Simulation summary

Crystal, System, Method, Cell length a [angstrom], Average nearest-neighbour interatomic distance [angstrom], z_max − z_min of the atomic positions [angstrom], Interlayer separation d (center to center) [angstrom]
molybdenum disulfide, "2D slab, 2L, parallel orientation, S eclipsing S", PBE+D3(BJ), 3.150, 2.401, 9.799, 6.661